Relaxed structures from a DFT study of Au on Ge's site in Ge4SeS3 (P-1)

They can include metastable forms and reference structures, such as a clean host or a free molecule. Learned potentials proposed many of the starting structures, and made any amorphous part.

A periodic cell (AuGe31S24Se8, charge +1), relaxed in r2SCAN+rVV10 with forces of up to 0.11 eV/Å left:
64
Lattice="2.3529 -11.3034 -0.0003 -11.5463 -0.0593 -0.0006 -3.515 2.8268 -10.6645" pbc="T T T"
Ge -6.868 -7.467 -9.463
Ge -12.574 -7.471 -9.427
Ge -10.274 -4.672 -9.376
Ge -4.611 -4.666 -9.369
Ge -8.002 -1.831 -9.427
Ge -11.433 0.979 -9.36
Ge -5.63 1.002 -9.39
Ge -2.209 -1.725 -9.319
S -3.377 -7.879 -9.106
S -12.584 -5.126 -9.122
S -6.976 -5.052 -9.084
S -10.389 -2.271 -9.092
S -8.014 0.589 -9.087
S -13.829 0.652 -9.053
S -9.206 -7.911 -9.046
S -4.6 -2.223 -9.05
Se -6.317 -7.912 -6.996
S -4.234 -5.229 -7.016
S -9.76 -5.082 -7.027
Au -2.073 -4.326 -7.042
S -10.851 0.575 -7.021
S -5.116 0.605 -7.035
Se -0.562 -7.727 -6.945
Se -7.487 -2.208 -6.929
Se -1.653 -1.916 -6.813
Ge -9.608 -7.453 -6.693
Ge -3.825 -7.51 -6.718
Ge -7.388 -4.724 -6.704
Ge -10.727 -1.813 -6.697
Ge -4.976 -1.802 -6.699
Ge -8.511 0.919 -6.719
Ge -2.772 1.035 -6.69
Ge -9.913 -9.521 -3.973
Ge -4.157 -9.503 -3.987
Ge -7.718 -6.749 -3.962
Ge -1.966 -6.684 -3.954
Ge -11.116 -3.853 -3.977
Ge -8.854 -1.131 -3.985
Ge -3.061 -1.076 -3.962
Ge -5.322 -3.823 -3.95
Se -11.001 -6.377 -3.704
Se -5.217 -6.357 -3.723
Se -6.347 -0.718 -3.731
S -7.554 -9.14 -3.633
S -1.796 -9.097 -3.645
S -8.734 -3.517 -3.649
S -2.943 -3.471 -3.635
Se -12.111 -0.713 -3.642
S -4.626 -9.169 -1.611
S 1.122 -9.104 -1.615
S -8.12 -6.335 -1.601
S -2.358 -6.294 -1.574
S -5.809 -3.514 -1.576
S -0.027 -3.476 -1.587
S -9.223 -0.685 -1.6
S -3.489 -0.623 -1.596
Ge -6.99 -9.585 -1.292
Ge -1.241 -9.521 -1.304
Ge -8.208 -3.907 -1.287
Ge -2.422 -3.858 -1.282
Ge -10.48 -6.764 -1.223
Ge -4.725 -6.761 -1.247
Ge -11.575 -1.128 -1.175
Ge -5.851 -1.091 -1.241

A periodic cell (AuGe31S24Se8, charge +3), relaxed in r2SCAN+rVV10 with forces of up to 0.15 eV/Å left:
64
Lattice="2.3529 -11.3034 -0.0003 -11.5463 -0.0593 -0.0006 -3.515 2.8268 -10.6645" pbc="T T T"
Ge -4.839 -4.39 -9.991
Ge -6.716 -7.359 -9.452
Ge -5.763 0.967 -9.526
Ge -12.47 -7.687 -9.449
Ge -8.209 -1.746 -9.425
S -13.766 0.469 -9.433
Ge -11.222 1 -9.394
Ge -2.306 -1.931 -9.256
Ge -10.353 -4.643 -9.184
S -9.071 -7.906 -9.123
S -3.274 -7.935 -9.122
S -7.025 -4.963 -9.122
S -4.741 -2.106 -9.147
S -8.124 0.697 -9.077
S -10.594 -2.241 -8.968
S -12.755 -5.325 -8.931
S -2.735 -5.006 -7.459
Ge -2.853 0.786 -7.292
Se -6.099 -7.641 -6.969
S -5.099 0.533 -7.046
S -10.848 0.719 -6.995
Se -0.347 -8.146 -6.866
S -9.745 -5.145 -6.933
Se -7.694 -2.09 -6.944
Ge -9.337 -7.577 -6.753
Ge -3.494 -7.449 -6.806
Ge -7.394 -4.612 -6.704
Ge -5.16 -1.899 -6.739
Se -2.032 -1.42 -6.672
Ge -8.458 1.113 -6.688
Ge -10.902 -1.645 -6.596
Au -2.034 -4.246 -5.385
Ge -9.861 -9.542 -3.961
Ge -4.123 -9.48 -3.986
Ge -7.649 -6.79 -3.986
Ge -11.22 -4.042 -3.999
Ge -8.952 -1.109 -3.979
Ge -1.859 -6.815 -3.927
Ge -5.497 -3.813 -3.893
Ge -3.176 -0.929 -3.814
Se -6.409 -0.71 -3.784
S -7.478 -9.19 -3.702
S -1.723 -9.201 -3.66
Se -10.937 -6.524 -3.72
Se -5.159 -6.318 -3.729
S -8.859 -3.537 -3.724
Se -12.167 -0.767 -3.686
S -3.13 -3.361 -3.473
S -0.104 -3.534 -1.662
S -4.614 -9.165 -1.627
S 1.218 -9.186 -1.588
S -8.06 -6.371 -1.606
S -5.972 -3.477 -1.559
S -9.261 -0.728 -1.617
S -2.366 -6.318 -1.511
S -3.552 -0.643 -1.461
Ge -7.003 -9.601 -1.35
Ge -1.196 -9.533 -1.313
Ge -8.351 -3.954 -1.349
Ge -11.634 -1.164 -1.253
Ge -6.001 -1.042 -1.274
Ge -10.386 -6.849 -1.243
Ge -4.807 -6.779 -1.239
Ge -2.415 -3.882 -1.149

A periodic cell (AuGe31S24Se8, charge -1), relaxed in r2SCAN+rVV10 with forces of up to 0.13 eV/Å left:
64
Lattice="2.3529 -11.3034 -0.0003 -11.5463 -0.0593 -0.0006 -3.515 2.8268 -10.6645" pbc="T T T"
Ge -12.559 -7.612 -9.442
Ge -6.887 -7.402 -9.429
S -12.46 -5.235 -9.423
Ge -10.14 -4.671 -9.408
Ge -8.037 -1.777 -9.394
Ge -11.489 1.018 -9.353
Ge -5.7 1.089 -9.337
Ge -4.557 -4.615 -9.22
Ge -2.222 -1.753 -9.233
S -9.252 -7.863 -9.086
S -3.432 -7.79 -9.08
S -6.997 -4.994 -9.074
S -10.413 -2.244 -9.08
S -13.867 0.643 -9.051
S -8.086 0.642 -9.067
S -4.64 -2.147 -9.046
Au -2.009 -4.365 -7.54
S -9.829 -5.031 -7.027
S -10.916 0.614 -7.008
S -5.167 0.679 -6.98
Se -6.376 -7.818 -6.946
Se -0.612 -7.674 -6.928
S -4.269 -5.007 -6.872
Se -7.533 -2.138 -6.897
Ge -9.653 -7.416 -6.706
Ge -3.879 -7.334 -6.699
Ge -7.445 -4.677 -6.698
Se -1.759 -1.953 -6.732
Ge -10.82 -1.801 -6.695
Ge -5.015 -1.733 -6.699
Ge -8.566 0.99 -6.706
Ge -2.794 1.082 -6.672
Ge -9.91 -9.553 -3.994
Ge -4.132 -9.495 -3.982
Ge -7.675 -6.756 -3.985
Ge -11.085 -3.909 -3.959
Ge -5.282 -3.857 -3.963
Ge -8.868 -1.128 -3.962
Ge -3.068 -1.109 -3.953
Ge -1.885 -6.701 -3.948
S -7.533 -9.166 -3.683
S -1.762 -9.113 -3.667
Se -10.915 -6.429 -3.696
Se -5.157 -6.381 -3.732
Se -12.116 -0.769 -3.705
Se -6.361 -0.715 -3.723
S -8.71 -3.522 -3.642
S -2.922 -3.497 -3.622
S -4.613 -9.159 -1.608
S 1.171 -9.181 -1.638
S -8.02 -6.343 -1.615
S -2.282 -6.32 -1.567
S -5.789 -3.498 -1.579
S 0.005 -3.512 -1.587
S -9.25 -0.69 -1.587
S -3.49 -0.646 -1.572
Ge -7.004 -9.57 -1.328
Ge -1.222 -9.531 -1.306
Ge -8.166 -3.932 -1.281
Ge -2.381 -3.903 -1.268
Ge -10.366 -6.839 -1.158
Ge -4.668 -6.741 -1.23
Ge -11.618 -1.144 -1.204
Ge -5.857 -1.082 -1.228

A periodic cell (AuGe31S24Se8, atomic moments summing to 0.7 μB), relaxed in r2SCAN+rVV10 with forces of up to 0.17 eV/Å left:
64
Lattice="2.3529 -11.3034 -0.0003 -11.5463 -0.0593 -0.0006 -3.515 2.8268 -10.6645" pbc="T T T"
Ge -12.499 -7.642 -9.425
Ge -6.847 -7.431 -9.434
S -12.474 -5.256 -9.38
Ge -10.179 -4.643 -9.386
Ge -8.057 -1.782 -9.399
Ge -11.472 0.998 -9.356
Ge -4.574 -4.614 -9.274
Ge -2.249 -1.734 -9.254
Ge -5.676 1.057 -9.344
S -9.209 -7.876 -9.082
S -3.369 -7.817 -9.095
S -6.966 -5.017 -9.068
S -10.442 -2.246 -9.066
S -8.074 0.633 -9.068
S -4.659 -2.159 -9.046
S -13.863 0.657 -9.05
Au -1.912 -4.286 -7.476
Se -6.32 -7.83 -6.959
S -9.769 -5.062 -7.022
S -10.907 0.614 -7.004
S -5.161 0.667 -6.98
Se -0.563 -7.682 -6.91
S -4.171 -5.059 -6.941
Se -7.542 -2.155 -6.9
Ge -9.596 -7.446 -6.718
Ge -3.814 -7.388 -6.723
Ge -7.399 -4.68 -6.702
Se -1.784 -1.914 -6.716
Ge -10.824 -1.794 -6.665
Ge -5.024 -1.741 -6.693
Ge -8.553 0.975 -6.703
Ge -2.788 1.074 -6.668
Ge -9.905 -9.551 -4.018
Ge -4.135 -9.495 -3.997
Ge -7.704 -6.747 -3.999
Ge -5.307 -3.827 -3.953
Ge -8.867 -1.127 -3.967
Ge -3.072 -1.097 -3.954
Ge -1.931 -6.692 -3.938
Ge -11.117 -3.891 -3.943
S -7.539 -9.147 -3.694
S -1.776 -9.098 -3.655
Se -10.972 -6.407 -3.666
Se -5.199 -6.357 -3.722
Se -12.116 -0.758 -3.694
Se -6.36 -0.713 -3.727
S -8.735 -3.52 -3.639
S -2.94 -3.486 -3.617
S 1.156 -9.17 -1.658
S -4.624 -9.151 -1.623
S -8.074 -6.342 -1.631
S -2.348 -6.306 -1.56
S -5.814 -3.497 -1.577
S -0.025 -3.496 -1.573
S -9.245 -0.677 -1.592
S -3.488 -0.641 -1.573
Ge -7.005 -9.562 -1.339
Ge -1.223 -9.537 -1.305
Ge -8.199 -3.925 -1.288
Ge -2.419 -3.882 -1.265
Ge -10.405 -6.847 -1.165
Ge -4.713 -6.753 -1.236
Ge -11.614 -1.124 -1.196
Ge -5.861 -1.077 -1.233

A periodic cell (AuGe31S24Se8, charge +2, atomic moments summing to 0.7 μB), relaxed in r2SCAN+rVV10 with forces of up to 0.11 eV/Å left:
64
Lattice="2.3529 -11.3034 -0.0003 -11.5463 -0.0593 -0.0006 -3.515 2.8268 -10.6645" pbc="T T T"
Ge -4.815 -4.404 -10.002
Ge -12.455 -7.649 -9.454
Ge -6.728 -7.398 -9.44
Ge -8.131 -1.753 -9.41
Ge -5.63 0.874 -9.368
Ge -11.373 1.005 -9.372
Ge -2.245 -1.821 -9.32
Ge -10.413 -4.613 -9.204
S -13.801 0.578 -9.156
S -3.254 -8.02 -9.147
S -9.091 -7.874 -9.106
S -7.005 -4.984 -9.134
S -4.684 -2.132 -9.141
S -8.041 0.661 -9.067
S -12.881 -5.254 -8.99
S -10.517 -2.224 -9
S -2.868 -5.132 -7.509
Se -6.09 -7.679 -6.976
S -9.743 -5.069 -6.96
S -5.08 0.54 -6.982
S -10.871 0.68 -7.007
Se -0.437 -7.863 -6.947
Se -7.604 -2.1 -6.939
Ge -9.461 -7.495 -6.753
Ge -3.47 -7.533 -6.841
Se -1.866 -1.843 -6.77
Ge -2.694 0.876 -6.817
Ge -7.373 -4.613 -6.732
Ge -5.076 -1.87 -6.725
Ge -8.478 1.076 -6.7
Ge -10.86 -1.712 -6.615
Au -2.214 -4.322 -5.422
Ge -9.882 -9.568 -4.027
Ge -4.15 -9.498 -4.026
Ge -7.684 -6.784 -3.988
Ge -1.881 -6.756 -3.972
Ge -11.201 -3.976 -4.013
Ge -8.937 -1.113 -3.979
Ge -5.497 -3.816 -3.868
Ge -3.161 -0.956 -3.893
Se -10.963 -6.479 -3.755
Se -6.404 -0.723 -3.777
S -7.513 -9.186 -3.722
S -1.753 -9.16 -3.728
Se -5.189 -6.331 -3.716
S -8.83 -3.53 -3.699
Se -12.164 -0.781 -3.712
S -3.126 -3.368 -3.448
S -4.617 -9.169 -1.658
S 1.173 -9.181 -1.653
S -8.109 -6.364 -1.604
S -0.072 -3.525 -1.642
S -9.267 -0.718 -1.608
S -3.546 -0.618 -1.554
S -2.374 -6.311 -1.525
S -5.953 -3.469 -1.539
Ge -7.013 -9.591 -1.36
Ge -1.226 -9.521 -1.38
Ge -10.443 -6.844 -1.277
Ge -8.343 -3.934 -1.316
Ge -5.972 -1.023 -1.263
Ge -4.805 -6.791 -1.231
Ge -11.631 -1.157 -1.244
Ge -2.382 -3.874 -1.091

A periodic cell (AuGe31S24Se8, charge +1), relaxed in r2SCAN+rVV10:
64
Lattice="2.3529 -11.3034 -0.0003 -11.5463 -0.0593 -0.0006 -3.515 2.8268 -10.6645" pbc="T T T"
Ge -6.86 -7.434 -9.468
Au -1.726 -6.858 -9.55
Ge -4.516 -4.607 -9.376
Ge -7.929 -1.842 -9.371
Ge -2.221 -1.749 -9.419
Ge -5.682 0.92 -9.358
Ge -11.447 0.993 -9.416
Ge -10.166 -4.619 -9.344
S -3.701 -8.068 -9.089
S -9.244 -7.884 -9.134
S -6.889 -5.021 -9.062
S -12.516 -4.715 -9.104
S -10.284 -2.233 -9.071
S -4.589 -2.202 -9.07
S -8.049 0.546 -9.066
S -13.855 0.639 -9.144
Se -0.709 -7.637 -7.314
Se -6.418 -7.83 -6.955
S -9.702 -5.072 -6.981
S -3.934 -5.059 -7.045
S -10.921 0.604 -7.046
S -5.122 0.585 -7
Se -7.458 -2.196 -6.883
Se -1.753 -2.005 -6.916
Ge -9.757 -7.458 -6.841
Ge -2.814 1.162 -6.85
Ge -3.89 -7.476 -6.693
Ge -7.318 -4.731 -6.674
Ge -1.579 -4.551 -6.699
Ge -10.764 -1.779 -6.712
Ge -4.937 -1.821 -6.683
Ge -8.564 0.96 -6.708
Ge -11.065 -3.935 -3.971
Ge -5.324 -3.874 -3.979
Ge -8.842 -1.152 -3.987
Ge -3.077 -1.065 -3.981
Ge -4.125 -9.523 -3.942
Ge -7.717 -6.804 -3.947
Ge -1.933 -6.726 -3.918
Ge -9.864 -9.585 -3.805
Se -5.203 -6.411 -3.751
Se -10.963 -6.467 -3.699
S -8.694 -3.559 -3.677
S -2.943 -3.473 -3.693
Se -12.099 -0.771 -3.699
Se -6.333 -0.746 -3.749
S -7.531 -9.206 -3.583
S -1.756 -9.12 -3.609
S -4.607 -9.193 -1.571
S -8.078 -6.347 -1.592
S -2.331 -6.297 -1.576
S -5.778 -3.539 -1.611
S -0.016 -3.524 -1.6
S -9.197 -0.761 -1.599
S -3.481 -0.671 -1.615
S 1.162 -9.141 -1.355
Ge -8.165 -3.927 -1.322
Ge -2.429 -3.868 -1.326
Ge -5.848 -1.132 -1.265
Ge -6.969 -9.659 -1.219
Ge -1.304 -9.587 -1.242
Ge -4.705 -6.756 -1.245
Ge -10.441 -6.704 -1.195
Ge -11.568 -1.195 -1.198

A periodic cell (AuGe31S24Se8, charge -1), relaxed in r2SCAN+rVV10:
64
Lattice="2.3529 -11.3034 -0.0003 -11.5463 -0.0593 -0.0006 -3.515 2.8268 -10.6645" pbc="T T T"
Ge -6.932 -7.477 -9.39
Au -1.915 -6.732 -9.373
Ge -4.523 -4.616 -9.374
Ge -7.976 -1.832 -9.379
Ge -2.249 -1.678 -9.411
Ge -11.525 1.046 -9.356
Ge -10.2 -4.641 -9.321
Ge -5.685 0.931 -9.332
S -3.778 -8.059 -9.153
S -6.922 -5.046 -9.058
S -12.553 -4.694 -9.108
S -10.324 -2.221 -9.078
S -4.625 -2.183 -9.07
S -8.077 0.545 -9.059
S -9.305 -7.869 -9.024
S -13.89 0.678 -9.042
S -9.745 -5.041 -6.958
S -3.972 -5.046 -7.039
S -10.932 0.591 -7.006
S -5.167 0.612 -6.967
Se -6.417 -7.829 -6.889
Se -0.609 -7.765 -6.856
Se -7.491 -2.187 -6.885
Se -1.768 -2.047 -6.908
Ge -3.88 -7.492 -6.795
Ge -1.58 -4.583 -6.756
Ge -7.368 -4.714 -6.683
Ge -10.787 -1.795 -6.714
Ge -4.977 -1.784 -6.695
Ge -8.572 0.957 -6.692
Ge -9.707 -7.464 -6.63
Ge -2.793 1.082 -6.629
Ge -9.886 -9.563 -4.055
Ge -1.834 -6.816 -4.105
Ge -4.138 -9.537 -3.975
Ge -7.655 -6.785 -3.998
Ge -11.08 -3.903 -3.963
Ge -5.295 -3.891 -3.983
Ge -8.871 -1.133 -3.956
Ge -3.083 -1.119 -3.997
S -7.513 -9.187 -3.67
S -1.758 -9.199 -3.676
Se -10.902 -6.426 -3.732
Se -5.147 -6.408 -3.746
S -2.928 -3.52 -3.677
Se -12.123 -0.781 -3.739
Se -6.363 -0.754 -3.735
S -8.714 -3.529 -3.648
S 1.166 -9.154 -1.699
S -4.636 -9.193 -1.606
S -8.05 -6.359 -1.611
S -2.277 -6.344 -1.641
S -5.777 -3.538 -1.61
S -0.024 -3.485 -1.588
S -9.26 -0.705 -1.593
S -3.472 -0.696 -1.623
Ge -7.037 -9.582 -1.294
Ge -1.208 -9.573 -1.325
Ge -10.422 -6.8 -1.255
Ge -8.16 -3.949 -1.292
Ge -2.409 -3.948 -1.31
Ge -4.631 -6.769 -1.25
Ge -11.654 -1.126 -1.228
Ge -5.839 -1.122 -1.242

A periodic cell (AuGe31S24Se8, atomic moments summing to 0.7 μB), relaxed in r2SCAN+rVV10:
64
Lattice="2.3529 -11.3034 -0.0003 -11.5463 -0.0593 -0.0006 -3.515 2.8268 -10.6645" pbc="T T T"
Ge -6.892 -7.455 -9.432
Ge -4.511 -4.627 -9.375
Ge -7.954 -1.834 -9.368
Ge -2.235 -1.725 -9.427
Ge -11.493 1.021 -9.398
Au -1.782 -6.82 -9.317
Ge -10.175 -4.639 -9.32
Ge -5.682 0.917 -9.333
S -3.723 -8.072 -9.099
S -9.27 -7.876 -9.088
S -6.901 -5.031 -9.065
S -12.524 -4.714 -9.084
S -10.302 -2.234 -9.065
S -4.605 -2.209 -9.076
S -8.063 0.546 -9.05
S -13.875 0.649 -9.098
Se -0.621 -7.737 -7.041
S -9.713 -5.065 -6.957
S -3.965 -5.049 -7.038
S -10.938 0.599 -7.037
S -5.135 0.585 -6.973
Se -6.441 -7.828 -6.922
Se -7.471 -2.195 -6.881
Se -1.765 -2.021 -6.92
Ge -2.794 1.087 -6.752
Ge -9.702 -7.47 -6.745
Ge -3.915 -7.484 -6.727
Ge -7.332 -4.725 -6.679
Ge -1.588 -4.554 -6.713
Ge -10.78 -1.783 -6.707
Ge -4.952 -1.818 -6.692
Ge -8.586 0.958 -6.691
Ge -9.903 -9.558 -3.954
Ge -4.15 -9.525 -3.963
Ge -7.694 -6.795 -3.971
Ge -1.929 -6.742 -3.966
Ge -11.08 -3.914 -3.972
Ge -5.319 -3.878 -3.981
Ge -8.866 -1.14 -3.961
Ge -3.086 -1.086 -3.992
Se -5.183 -6.405 -3.751
S -1.777 -9.141 -3.661
Se -10.957 -6.444 -3.739
S -8.711 -3.543 -3.66
S -2.945 -3.491 -3.69
Se -12.12 -0.771 -3.735
Se -6.357 -0.746 -3.742
S -7.533 -9.197 -3.647
S -4.637 -9.188 -1.593
S 1.146 -9.151 -1.573
S -8.075 -6.36 -1.606
S -2.308 -6.318 -1.592
S -5.784 -3.536 -1.612
S -0.03 -3.497 -1.6
S -9.251 -0.726 -1.595
S -3.486 -0.675 -1.628
Ge -7.029 -9.606 -1.278
Ge -1.256 -9.568 -1.307
Ge -10.449 -6.772 -1.251
Ge -8.172 -3.943 -1.308
Ge -2.424 -3.897 -1.32
Ge -5.853 -1.121 -1.256
Ge -4.681 -6.763 -1.246
Ge -11.64 -1.147 -1.233

A periodic cell (AuGe31S24Se8, charge -3), relaxed in r2SCAN+rVV10:
64
Lattice="2.3529 -11.3034 -0.0003 -11.5463 -0.0593 -0.0006 -3.515 2.8268 -10.6645" pbc="T T T"
Au -12.71 -7.37 -10.059
Ge -6.851 -7.474 -9.43
Ge -4.462 -4.681 -9.352
Ge -13.734 -1.861 -9.393
Ge -8.057 -1.78 -9.434
Ge -11.514 1.032 -9.427
Ge -5.768 1.089 -9.386
Ge -10.394 -4.554 -9.347
S -3.602 -7.876 -9.136
S -9.257 -7.844 -9.102
S -6.88 -5.054 -9.076
S -12.727 -4.865 -9.089
S -4.569 -2.25 -9.084
S -13.879 0.606 -9.084
S -10.416 -2.15 -9.018
S -8.137 0.612 -9.048
Se -0.627 -7.744 -6.967
S -3.961 -5.073 -7.007
S -9.791 -5.003 -7.002
S -5.184 0.622 -7.033
S -10.988 0.665 -7.017
Se -6.389 -7.816 -6.914
Se -7.506 -2.174 -6.947
Se -1.768 -2.073 -6.868
Ge -3.819 -7.504 -6.809
Ge -1.574 -4.648 -6.765
Ge -7.415 -4.7 -6.708
Ge -4.998 -1.77 -6.723
Ge -8.625 0.983 -6.669
Ge -2.82 1.099 -6.655
Ge -9.737 -7.421 -6.634
Ge -10.832 -1.709 -6.626
Ge -1.801 -6.867 -4.25
Ge -9.886 -9.544 -4.04
Ge -4.111 -9.519 -3.996
Ge -7.688 -6.863 -3.917
Se -10.895 -6.385 -3.892
Ge -5.286 -3.917 -3.921
Ge -11.164 -3.83 -3.938
Ge -3.032 -1.093 -3.891
S -1.684 -9.256 -3.833
Ge -8.97 -1.008 -3.813
Se -6.407 -0.755 -3.779
Se -5.169 -6.436 -3.709
S -8.772 -3.433 -3.682
S -2.924 -3.52 -3.624
S -7.605 -9.174 -3.455
Se -12.124 -0.714 -3.534
S 0.987 -8.994 -1.783
S -4.325 -9.246 -1.675
S -2.219 -6.415 -1.729
S -8.16 -6.274 -1.595
S 0.041 -3.733 -1.612
S -5.836 -3.514 -1.591
S -3.556 -0.641 -1.571
Ge -1.365 -9.443 -1.438
Ge 0.943 -6.594 -1.377
S -9.191 -0.77 -1.404
Ge -4.538 -6.925 -1.266
Ge -2.287 -4.038 -1.299
Ge -8.254 -3.881 -1.343
Ge -5.912 -1.062 -1.292
Ge -7.078 -9.778 -0.651
Ge -11.51 -1.001 -0.745

A periodic cell (AuGe31S24Se8, charge -2, atomic moments summing to 0.6 μB), relaxed in r2SCAN+rVV10:
64
Lattice="2.3529 -11.3034 -0.0003 -11.5463 -0.0593 -0.0006 -3.515 2.8268 -10.6645" pbc="T T T"
Au -12.825 -7.269 -10.323
Ge -6.831 -7.499 -9.383
Ge -10.355 -4.613 -9.383
Ge -13.735 -1.825 -9.376
Ge -8.009 -1.806 -9.416
Ge -5.704 1.068 -9.383
Ge -4.464 -4.671 -9.34
Ge -11.473 1 -9.344
S -3.534 -7.901 -9.152
S -9.219 -7.893 -9.064
S -6.868 -5.065 -9.054
S -12.68 -4.912 -9.144
S -10.376 -2.198 -9.061
S -4.574 -2.239 -9.065
S -8.087 0.595 -9.069
S -13.84 0.61 -9.042
Se -0.592 -7.762 -6.979
S -3.915 -5.089 -7.014
S -9.773 -5.035 -7.032
S -10.924 0.607 -6.97
S -5.169 0.625 -7.026
Se -6.321 -7.843 -6.887
Se -7.493 -2.188 -6.924
Se -1.733 -2.115 -6.878
Ge -3.738 -7.512 -6.821
Ge -1.523 -4.697 -6.807
Ge -9.699 -7.45 -6.672
Ge -7.405 -4.719 -6.703
Ge -10.778 -1.789 -6.681
Ge -4.979 -1.766 -6.713
Ge -8.544 0.952 -6.697
Ge -2.803 1.097 -6.645
Ge -1.886 -6.787 -4.153
Ge -9.918 -9.531 -4.007
Ge -4.228 -9.508 -3.946
Ge -7.71 -6.83 -3.876
Ge -5.304 -3.891 -3.916
Ge -11.143 -3.826 -3.942
Ge -8.908 -1.093 -3.911
Ge -3.07 -1.078 -3.905
S -1.822 -9.182 -3.773
Se -10.947 -6.366 -3.833
Se -6.39 -0.743 -3.751
Se -5.19 -6.418 -3.688
S -8.742 -3.497 -3.675
S -2.935 -3.493 -3.617
Se -12.148 -0.699 -3.517
S -7.626 -9.182 -3.392
S 0.899 -8.963 -1.752
S -2.268 -6.367 -1.672
S -4.488 -9.21 -1.585
S -8.171 -6.289 -1.564
S 0.017 -3.612 -1.578
S -5.823 -3.513 -1.578
S -3.56 -0.615 -1.577
S -9.19 -0.775 -1.508
Ge -1.439 -9.455 -1.396
Ge 0.932 -6.55 -1.331
Ge -2.335 -3.971 -1.279
Ge -8.233 -3.882 -1.314
Ge -5.907 -1.079 -1.253
Ge -4.608 -6.843 -1.218
Ge -11.539 -1.008 -0.956
Ge -7.123 -9.746 -0.942

A periodic cell (AuGe31S24Se8, charge +1), relaxed in r2SCAN+rVV10:
64
Lattice="2.3529 -11.3034 -0.0003 -11.5463 -0.0593 -0.0006 -3.515 2.8268 -10.6645" pbc="T T T"
Ge -6.917 -7.27 -9.644
Ge -4.679 -4.549 -9.558
Ge -12.528 -7.435 -9.485
Ge -5.715 0.951 -9.453
Ge -8.044 -1.772 -9.428
Ge -2.236 -1.798 -9.442
Ge -11.439 1.013 -9.408
Ge -10.273 -4.616 -9.337
S -9.232 -7.847 -9.155
S -3.43 -7.842 -9.215
S -7.014 -4.911 -9.094
S -10.404 -2.202 -9.069
S -4.628 -2.173 -9.125
S -13.83 0.575 -9.126
S -8.099 0.641 -9.087
S -12.643 -5.049 -9.046
S -4.031 -5.01 -7.202
Se -6.36 -7.754 -7.136
S -5.151 0.655 -7.09
Se -0.56 -7.819 -6.976
S -9.772 -5.046 -6.988
S -10.928 0.64 -7.036
Se -7.54 -2.116 -6.934
Se -1.759 -2.142 -6.937
Ge -9.592 -7.46 -6.756
Ge -3.918 -7.347 -6.808
Ge -2.77 0.965 -6.781
Ge -1.674 -4.672 -6.706
Ge -7.403 -4.645 -6.675
Ge -10.79 -1.768 -6.706
Ge -5.033 -1.744 -6.733
Ge -8.557 1.036 -6.731
Ge -7.735 -6.741 -3.969
Ge -11.18 -3.877 -3.969
Ge -5.37 -3.852 -3.998
Ge -9.948 -9.501 -3.913
Ge -3.128 -1.088 -3.916
Ge -8.911 -1.039 -3.947
Se -5.217 -6.378 -3.773
Ge -3.918 -9.491 -3.689
S -7.546 -9.129 -3.682
Ge -1.891 -6.958 -3.688
Se -10.987 -6.411 -3.683
S -8.8 -3.463 -3.691
S -2.985 -3.537 -3.728
Se -12.151 -0.741 -3.746
Se -6.371 -0.699 -3.694
S -1.664 -9.232 -2.894
S -8.094 -6.268 -1.598
S -5.89 -3.523 -1.618
S -0.102 -3.463 -1.609
S -9.303 -0.655 -1.585
S -4.712 -9.105 -1.492
S 1.419 -9.07 -1.515
S -2.391 -6.241 -1.483
S -3.479 -0.983 -1.504
Ge -2.503 -3.787 -1.362
Ge -7.121 -9.538 -1.292
Ge -8.279 -3.861 -1.345
Ge -11.669 -1.112 -1.266
Ge -10.408 -6.801 -1.213
Ge -4.781 -6.658 -1.245
Ge -5.829 -1.15 -1.223
Au -0.863 -9.867 -0.678

A periodic cell (AuGe31S24Se8, charge +3), relaxed in r2SCAN+rVV10 with forces of up to 0.12 eV/Å left:
64
Lattice="2.3529 -11.3034 -0.0003 -11.5463 -0.0593 -0.0006 -3.515 2.8268 -10.6645" pbc="T T T"
Ge -13.764 -1.85 -9.594
Ge -8.076 -1.707 -9.528
Ge -12.481 -7.492 -9.439
Ge -10.289 -4.613 -9.356
Ge -11.3 0.967 -9.417
Ge -6.748 -7.087 -9.348
Ge -5.589 0.906 -9.336
S -8.963 -7.823 -9.188
Ge -4.696 -4.656 -9.199
S -4.593 -2.328 -9.214
S -13.757 0.569 -9.167
S -10.429 -2.18 -9.076
S -8.036 0.72 -9.145
S -3.216 -8.038 -8.958
S -12.66 -5.071 -9.02
S -7.024 -4.826 -8.896
Se -6.215 -7.764 -7.053
S -3.937 -5.101 -7.051
Se -0.368 -7.897 -6.952
S -9.818 -5.031 -6.97
Se -7.535 -2.038 -6.998
S -5.017 0.509 -7.022
S -10.891 0.639 -7.044
Se -1.693 -2.208 -6.922
Ge -5.003 -1.873 -6.78
Ge -2.624 0.892 -6.796
Ge -8.512 0.983 -6.79
Ge -3.72 -7.501 -6.651
Ge -9.445 -7.428 -6.718
Ge -1.544 -4.752 -6.674
Ge -10.697 -1.758 -6.697
Ge -7.523 -4.518 -6.468
Ge -2.79 -1.464 -4.618
Ge -4.306 -9.515 -4.029
Ge -5.3 -3.852 -3.996
Ge -9.048 -1.111 -3.997
Ge -7.819 -6.749 -3.908
Ge -11.128 -3.933 -3.924
Se -6.539 -0.708 -3.85
Ge -1.924 -6.92 -3.78
Se -5.278 -6.373 -3.774
S -2.856 -3.745 -3.781
Ge -10.177 -9.557 -3.738
Se -10.994 -6.473 -3.68
S -8.753 -3.511 -3.71
Se -12.138 -0.785 -3.653
S -1.907 -9.512 -3.597
S -7.783 -9.146 -3.598
S -3.895 0.421 -2.02
S -4.738 -9.159 -1.685
S -5.766 -3.363 -1.657
S -8.088 -6.285 -1.56
S -9.303 -0.694 -1.606
S -2.37 -6.377 -1.521
S 0.024 -3.577 -1.536
Ge -8.146 -3.851 -1.363
Ge -2.41 -3.923 -1.378
Ge -6.084 -0.893 -1.417
Ge -7.087 -9.569 -1.276
S 1.05 -9.032 -1.297
Ge -4.788 -6.733 -1.307
Ge -10.45 -6.703 -1.187
Ge -0.089 -1.163 -1.155
Au -1.175 -9.378 -0.193
